Simulation summary

[GFN1-xTB (tight binding)] NbMoS3Se (P3m1), -1.5% uniaxial strain along [11-20] (remark: doubtful: it relaxed to a cell whose proportions differ from the given one's by over 8%): average DOS within approximately ±0.2 eV of the Fermi level = 0.775 states/eV per atom, total energy per atom referenced to zero strain = 1.347 meV per atom, uniaxial normal stress (compression negative) = -1.858 GPa
[r2SCAN+SOC] AuSnSb (P3m1), at 1.5 GPa: average DOS within approximately ±0.2 eV of the Fermi level = 0.413 states/eV per atom, Fermi-surface average of vF = 11.20 10⁵ m/s
[HSE12s] SnAgGe (F-43m), on the lattice of SnPtGe: average DOS within approximately ±0.2 eV of the Fermi level = 0.479 states/eV per atom
[PBEsol] Sr2CaAu (Amm2): average DOS within approximately ±0.2 eV of the Fermi level = 0.706 states/eV per atom, Fermi-surface average of vF = 3.435 10⁵ m/s, VRH shear modulus G = 11.52 GPa, isotropic Young's modulus in the Voigt–Reuss–Hill (VRH) scheme = 29.44 GPa, direction-averaged ωp = 2.742 eV, direction-averaged ρλ = 28.63 10⁻¹⁶ Ω m²
[PBEsol] dititanium nitride (Ti2N) (Pmmn), on the lattice of Mo2N: average DOS within approximately ±0.2 eV of the Fermi level = 0.887 states/eV per atom, direction-averaged ωp = 3.775 eV, direction-averaged ρλ = 9.902 10⁻¹⁶ Ω m²
[PBEsol] Ta2Pb (I4/mmm): average DOS within approximately ±0.2 eV of the Fermi level = 0.427 states/eV per atom, Fermi-surface average of vF = 5.260 10⁵ m/s
[PBEsol] MoNi5 (Cmmm): average DOS within approximately ±0.2 eV of the Fermi level = 0.910 states/eV per atom, VRH shear modulus G = 107.0 GPa, isotropic Young's modulus in the Voigt–Reuss–Hill (VRH) scheme = 280.2 GPa, Poisson's ratio (Voigt–Reuss–Hill average) = 0.309, longitudinal sound speed in the polycrystalline material = 6.314 km s⁻¹, speed of sound (shear waves, polycrystal) = 3.321 km s⁻¹
[SOGGA] Rb2PdF5 (P4/mmm): average DOS within approximately ±0.2 eV of the Fermi level = 0.065 states/eV per atom
[r2SCAN] D022 TaPt3, on the lattice of VPt3: average DOS within approximately ±0.2 eV of the Fermi level = 0.345 states/eV per atom, Fermi-surface average of vF = 5.898 10⁵ m/s
[PBEsol+SOC] HfIr2In (Fm-3m): average DOS within approximately ±0.2 eV of the Fermi level = 0.856 states/eV per atom, Fermi-surface average of vF = 3.040 10⁵ m/s
[MS0] Y2CuGa (Fm-3m): average DOS within approximately ±0.2 eV of the Fermi level = 0.625 states/eV per atom, Fermi-surface average of vF = 3.263 10⁵ m/s
[LDA] IrNi5 (Cmmm), -2.25% biaxial strain in the (010) plane: average DOS within approximately ±0.2 eV of the Fermi level = 1.962 states/eV per atom, DOS spin polarization near EF = -13.53 %, maximum local spin moment = 0.341 μB
[WC] Co4CuAgAl2 (Cmmm), +4.5% biaxial strain in the (001) plane: average DOS within approximately ±0.2 eV of the Fermi level = 1.255 states/eV per atom, DOS spin polarization near EF = -74.97 %, maximum local spin moment = 1.208 μB, total energy per atom referenced to zero strain = 34.91 meV per atom, mean biaxial stress (tension positive) = 9.932 GPa
[LDA] Cu2CdSnSTe3 (Cm), at 1.5 GPa: average DOS within approximately ±0.2 eV of the Fermi level = 0.061 states/eV per atom
[LDA] Y3Ag2 (Cmmm): average DOS within approximately ±0.2 eV of the Fermi level = 1.015 states/eV per atom
[r2SCAN+SOC] LaPd2B2C (I4/mmm): average DOS within approximately ±0.2 eV of the Fermi level = 0.338 states/eV per atom
[PBEsol] Ag3AuSe2 (R32), +2% uniaxial strain along [11-20], other dimensions held: average DOS within approximately ±0.2 eV of the Fermi level = 0.065 states/eV per atom, total energy per atom referenced to zero strain = 1.892 meV per atom, uniaxial normal stress (compression negative) = 1.414 GPa
[PBEsol] MgNb2Ni3 (P4/mmm), on the lattice of MgNb2Ir3: average DOS within approximately ±0.2 eV of the Fermi level = 1.030 states/eV per atom
[vdW-DF3-opt1] CuAl7 (Fm-3m): average DOS within approximately ±0.2 eV of the Fermi level = 0.312 states/eV per atom
[PBEsol+SOC] HfTaMoRu (P4mm): average DOS within approximately ±0.2 eV of the Fermi level = 0.742 states/eV per atom, Fermi-surface average of vF = 3.941 10⁵ m/s
[LDA] Ta2Nb3 (Fmmm): average DOS within approximately ±0.2 eV of the Fermi level = 1.452 states/eV per atom
[WC] ScAu4Al (F-43m): average DOS within approximately ±0.2 eV of the Fermi level = 0.271 states/eV per atom, VRH shear modulus G = 33.07 GPa, isotropic Young's modulus in the Voigt–Reuss–Hill (VRH) scheme = 91.55 GPa, elastic stiffness c11 = 156.5 GPa, elastic stiffness c12 = 119.3 GPa, elastic stiffness c44 = 48.56 GPa
[vdW-DF-C09] RhCu3 (P-6m2): average DOS within approximately ±0.2 eV of the Fermi level = 0.691 states/eV per atom, Fermi-surface average of vF = 4.505 10⁵ m/s
[HSE06] L12 Pt3Al, -2.25% uniaxial strain along [111]: average DOS within approximately ±0.2 eV of the Fermi level = 0.526 states/eV per atom, Fermi-surface average of vF = 4.686 10⁵ m/s, total energy per atom referenced to zero strain = 6.687 meV per atom, uniaxial normal stress (compression negative) = -6.972 GPa